Zr5AgIn3 (P63/mcm) by r2SCAN meta-GGA => energy of formation -0.31 eV per atom
Sr2InWO6 (P21/c) by r2SCAN+U => energy of formation -2.64 eV per atom
Hg₂SBrCl (C2/m) by r2SCAN+rVV10 => energy of formation -0.49 eV per atom
Rh₄AlSi₃ (R3) by r2SCAN meta-GGA => energy of formation -0.87 eV per atom
Pu₂TeF₃ (C2/m) by r2SCAN meta-GGA => energy of formation -3.26 eV per atom
ordered HgTe₀.₈Se₀.₂ (R3m) by r2SCAN+rVV10 => energy of formation -0.17 eV per atom
LaMg₂Ga₂ (I4/mmm) by r2SCAN meta-GGA => energy of formation -0.52 eV per atom
La₄Mg₅Co₂ (P2/m) by r2SCAN meta-GGA => energy of formation 0.02 eV per atom
Ra3HfSn2O9 (P-3m1) by r2SCAN meta-GGA => energy of formation -2.78 eV per atom
C₄H₅N₉Zn (P2₁/c) by r2SCAN+rVV10 => energy of formation 0.05 eV per atom
Sc₅Ru (C2/m) by r2SCAN meta-GGA => energy of formation -0.22 eV per atom
Mg2Zn17 (R-3m) by r2SCAN meta-GGA => energy of formation -0.02 eV per atom
Sr₂PtAu₂ (C2/m) by r2SCAN meta-GGA => energy of formation -0.81 eV per atom
MgTi (Pmmn) by r2SCAN meta-GGA => energy of formation 0.06 eV per atom
Y₂CoCdC (P4/mmm) by r2SCAN meta-GGA => energy of formation -0.36 eV per atom
NaBe₂GaCl₆ (C2/c) by r2SCAN meta-GGA => energy of formation -1.54 eV per atom
C₁₀H₁₀Cl₃MnN₂O (P1̄) by r2SCAN+rVV10 => energy of formation -0.35 eV per atom
C3H10CdNO7P (Cc) by r2SCAN+rVV10 => energy of formation -0.98 eV per atom
Rb₂Cr₂SnSe₆ (C2/m) by r2SCAN+rVV10 => energy of formation -0.97 eV per atom
Ca₃SbP (Pmmn) by r2SCAN+rVV10 => energy of formation -1.28 eV per atom
Mg₂Ir₃Sn₂ (R3̄m) by r2SCAN meta-GGA => energy of formation -0.36 eV per atom
YbGa₂ (P6/mmm) by r2SCAN meta-GGA => energy of formation -0.63 eV per atom
CaScZn₂ (P4/mmm) by r2SCAN meta-GGA => energy of formation -0.27 eV per atom
YbAlPO (Pmc2₁) by r2SCAN meta-GGA => energy of formation -2.03 eV per atom